rVV10 run on SnPtSe4 (P-3m1), -0.75% biaxial strain in the (0001) plane finished: out-of-plane strain ε⊥ for the (0001) orientation = 1.197 %
GGA-PBEsol run on WMoCSi (P3m1), -1% biaxial strain in the (0001) plane finished: out-of-plane strain ε⊥ for the (0001) orientation = 0.685 %
PBE+D3(BJ) run on TiSnS4 (P3m1), +2% biaxial strain in the (0001) plane finished: out-of-plane strain ε⊥ for the (0001) orientation = -1.235 %
GGA-PBEsol run on Zn2ScAl3O8 (R-3m, #166), -0.8% (0001) biaxial strain finished: out-of-plane strain ε⊥ for the (0001) orientation = 0.468 %
GGA-PBEsol run on Ca3Mg3Gd2 (R-3m, #166), +2.4% (0001) biaxial strain finished: out-of-plane strain ε⊥ for the (0001) orientation = -0.632 %
DFT-LDA run on NbW2C2N (P3m1, #156), +1% (0001) biaxial strain finished: out-of-plane strain ε⊥ for the (0001) orientation = -0.379 %
PBE+D3(BJ) run on Bi2Sb2Se3Te3 (R3m, #160), +1% (0001) biaxial strain finished: out-of-plane strain ε⊥ for the (0001) orientation = -1.097 %
GGA-PBEsol run on WMo6 (R-3), -2% biaxial strain in the (0001) plane finished: out-of-plane strain ε⊥ for the (0001) orientation = 2.143 %
rev-vdW-DF2 run on Ge2SbGaTe5 (P3m1, #156), +1.6% (0001) biaxial strain finished: out-of-plane strain ε⊥ for the (0001) orientation = -1.891 %
GGA-PBEsol run on CsRbCl2 (P-3m1, #164), +1% (0001) biaxial strain finished: out-of-plane strain ε⊥ for the (0001) orientation = -0.693 %
GGA-PBE run on alpha-Rh2O3, +1.6% (0001) biaxial strain finished: out-of-plane strain ε⊥ for the (0001) orientation = -1.925 %
GGA-PBE run on MgSiN2 (P3m1, #156), +1.5% (0001) biaxial strain finished: out-of-plane strain ε⊥ for the (0001) orientation = -0.625 %